MgZn7Se8 in F-43m, cubic, Fe_{Zn} defect, an ordered alloy, on the 24g site with 4 Se neighbours at a mean 2.46 Å; r2SCAN; unpaired-spin count for q = +1 5; unpaired-spin count for q = 0 4; local magnetic moment on the Fe atom in charge state +1, within its PAW sphere 3.73 Bohr magnetons; local magnetic moment on the Fe atom in charge state 0, within its PAW sphere 3.45 Bohr magnetons
YAG (Y3Al5O12) in Ia-3d, cubic, Nb_{Al} defect, on the 16a site with 6 O neighbours at a mean 1.92 Å; r2SCAN (remark: the spin is unsure); unpaired-spin count for q = +2 0.0; unpaired-spin count for q = +1 1; unpaired-spin count for q = 0 2; unpaired-spin count for q = -1 3; unpaired-spin count for q = -2 2; local magnetic moment on the Nb atom in charge state +1, within its PAW sphere 0.77 Bohr magnetons
Pb2ZrTiO6 in R3m, rhombohedral, Rh_{Pb} defect, on the 3a site with 9 O neighbours at a mean 2.77 Å; r2SCAN (remark: the spin is unsure); unpaired-spin count for q = +4 3; unpaired-spin count for q = +2 1; unpaired-spin count for q = +1 0.0; unpaired-spin count for q = 0 1; unpaired-spin count for q = -1 0.0; local magnetic moment on the Rh atom in charge state +4, within its PAW sphere 1.64 Bohr magnetons
orthorhombic Sb2Se3 in Pnma, W on Sb's site, on the 4c site with 5 Se neighbours at a mean 2.84 Å; r2SCAN+rVV10 (remark: the spin is unsure); unpaired-spin count for q = -1 2; unpaired-spin count for q = -2 3
Ga7AlAs8 in F-43m, P on Al's site, an ordered alloy; r2SCAN; unpaired-spin count for q = +2 0.0; unpaired-spin count for q = +1 1; unpaired-spin count for q = 0 0.0; local magnetic moment on the P atom in charge state +1, within its PAW sphere 0.11 Bohr magnetons
B-Nb2O5 in C2/c, Bi on Nb's site; r2SCAN; unpaired-spin count for q = +1 1; unpaired-spin count for q = 0 0.0; unpaired-spin count for q = -2 0.0
MgZnSe2 in P-4m2, tetragonal, Pb_{Mg} defect, an ordered alloy; r2SCAN+rVV10; unpaired-spin count for q = +2 0.0; unpaired-spin count for q = +1 1; unpaired-spin count for q = 0 0.0; local magnetic moment on the Pb atom in charge state +1, within its PAW sphere 0.11 Bohr magnetons
HfZrO4 in Cmmm, orthorhombic, Pd_{Hf} defect; r2SCAN (remark: the spin is unsure); unpaired-spin count for q = 0 0.0; unpaired-spin count for q = -1 1; unpaired-spin count for q = -2 2; unpaired-spin count for q = -3 1; unpaired-spin count for q = -4 0.0; local magnetic moment on the Pd atom in charge state -1, within its PAW sphere 0.63 Bohr magnetons
InAl3As4 in P-43m, cubic, vanadium-for-In substitution, an ordered alloy; r2SCAN; unpaired-spin count for q = +1 1; unpaired-spin count for q = 0 2; unpaired-spin count for q = -1 3; local magnetic moment on the V atom in charge state +1, within its PAW sphere 1.29 Bohr magnetons; local magnetic moment on the V atom in charge state 0, within its PAW sphere 1.97 Bohr magnetons; local magnetic moment on the V atom in charge state -1, within its PAW sphere 2.43 Bohr magnetons
B1 PbSe, Cr_{i} defect; r2SCAN+rVV10 (remark: a lower state may be missing); unpaired-spin count for q = +2 4; unpaired-spin count for q = +1 5; local magnetic moment on the Cr atom in charge state +2, within its PAW sphere 3.29 Bohr magnetons; local magnetic moment on the Cr atom in charge state +1, within its PAW sphere 3.56 Bohr magnetons
tetragonal BaTiO3, Ir_{Ti} defect; r2SCAN (remark: the perfect host is probably unstable at 0 K; the spin is unsure); unpaired-spin count for q = +3 2; unpaired-spin count for q = +2 3; unpaired-spin count for q = +1 2; unpaired-spin count for q = 0 1; unpaired-spin count for q = -1 0.0; local magnetic moment on the Ir atom in charge state +3, within its PAW sphere 0.98 Bohr magnetons
3R-MoS2 in R3m, rhombohedral, Au_{Mo} defect; r2SCAN+rVV10 (remark: the spin is unsure); unpaired-spin count for q = -2 1; local magnetic moment on the Au atom in charge state -2, within its PAW sphere 0.03 Bohr magnetons
stibnite Sb2S3, Ti_{i} defect; r2SCAN+rVV10 (remark: the spin is unsure; a lower state may be missing); unpaired-spin count for q = +4 0.0; unpaired-spin count for q = +3 1; unpaired-spin count for q = -3 1; unpaired-spin count for q = -4 0.0
InAl3P4 in P-43m, cubic, Au_{In} defect, an ordered alloy; r2SCAN (remark: the spin is unsure); unpaired-spin count for q = +1 3; unpaired-spin count for q = -1 1; unpaired-spin count for q = -2 0.0; local magnetic moment on the Au atom in charge state +1, within its PAW sphere 0.45 Bohr magnetons; local magnetic moment on the Au atom in charge state -1, within its PAW sphere 0.20 Bohr magnetons
wurtzite BeO, Cd_{Be} defect; r2SCAN; unpaired-spin count for q = +1 1; unpaired-spin count for q = 0 0.0; unpaired-spin count for q = -1 1; unpaired-spin count for q = -2 0.0; local magnetic moment on the Cd atom in charge state -1, within its PAW sphere 0.25 Bohr magnetons
zircon (ZrSiO4), Ru_{i} defect; r2SCAN (remark: the spin is unsure; a lower state may be missing); unpaired-spin count for q = +5 3; unpaired-spin count for q = +4 2; unpaired-spin count for q = +3 1; unpaired-spin count for q = +2 0.0; unpaired-spin count for q = +1 1; unpaired-spin count for q = 0 0.0
PbZrO3 in Pbam, Re on Pb's site, on the 4h site with 8 O neighbours at a mean 2.73 Å; r2SCAN (remark: the spin is unsure); unpaired-spin count for q = -2 1; unpaired-spin count for q = -3 0.0; local magnetic moment on the Re atom in charge state +4, within its PAW sphere 0.79 Bohr magnetons; local magnetic moment on the Re atom in charge state +3, within its PAW sphere 1.61 Bohr magnetons; local magnetic moment on the Re atom in charge state +2, within its PAW sphere 2.46 Bohr magnetons; local magnetic moment on the Re atom in charge state 0, within its PAW sphere 2.40 Bohr magnetons
ferroelectric LiTaO3, Pd_{Li} defect; r2SCAN (remark: the spin is unsure); unpaired-spin count for q = +3 0.0; unpaired-spin count for q = +2 1; unpaired-spin count for q = +1 2; unpaired-spin count for q = 0 1; unpaired-spin count for q = -1 0.0; local magnetic moment on the Pd atom in charge state +2, within its PAW sphere 0.61 Bohr magnetons
Mg3CdTe4 in P-43m, cubic, Ru_{Mg} defect, an ordered alloy; r2SCAN+rVV10 (remark: the spin is unsure); unpaired-spin count for q = +2 0.0; unpaired-spin count for q = +1 1; unpaired-spin count for q = -1 3; local magnetic moment on the Ru atom in charge state +1, within its PAW sphere 0.72 Bohr magnetons; local magnetic moment on the Ru atom in charge state -1, within its PAW sphere 2.25 Bohr magnetons
CuAu-ordered GaAlAs2 in P-4m2, Ni on Ga's site, an ordered alloy; r2SCAN; unpaired-spin count for q = 0 3; unpaired-spin count for q = -1 2; unpaired-spin count for q = -2 1; local magnetic moment on the Ni atom in charge state 0, within its PAW sphere 1.29 Bohr magnetons; local magnetic moment on the Ni atom in charge state -1, within its PAW sphere 1.19 Bohr magnetons; local magnetic moment on the Ni atom in charge state -2, within its PAW sphere 0.76 Bohr magnetons
rhombohedral Bi2Te3 in R-3m, rhombohedral, W_{i} defect; r2SCAN+rVV10 (remark: the spin is unsure; a lower state may be missing); unpaired-spin count for q = +3 3; unpaired-spin count for q = +2 2; unpaired-spin count for q = 0 0.0; local magnetic moment on the W atom in charge state +3, within its PAW sphere 2.29 Bohr magnetons; local magnetic moment on the W atom in charge state +2, within its PAW sphere 1.60 Bohr magnetons
zinc-blende GaSb in F-43m, cubic, Se_{Sb} defect; r2SCAN+rVV10; unpaired-spin count for q = +1 0.0; unpaired-spin count for q = 0 1; local magnetic moment on the Se atom in charge state 0, within its PAW sphere 0.07 Bohr magnetons
Zn4SeS3 in P-43m, interstitial Ru, an ordered alloy; r2SCAN (remark: the spin is unsure; a lower state may be missing); unpaired-spin count for q = +2 0.0; unpaired-spin count for q = +1 1; unpaired-spin count for q = 0 2; unpaired-spin count for q = -1 1; local magnetic moment on the Ru atom in charge state +1, within its PAW sphere 0.84 Bohr magnetons; local magnetic moment on the Ru atom in charge state 0, within its PAW sphere 1.69 Bohr magnetons
Ga3AlP4 in P-43m, cubic, Na_{Ga} defect, an ordered alloy; r2SCAN (remark: the spin is unsure); unpaired-spin count for q = +1 3; unpaired-spin count for q = 0 2; unpaired-spin count for q = -1 1; unpaired-spin count for q = -2 0.0; local magnetic moment on the Na atom in charge state +1, within its PAW sphere 0.03 Bohr magnetons; local magnetic moment on the Na atom in charge state 0, within its PAW sphere 0.02 Bohr magnetons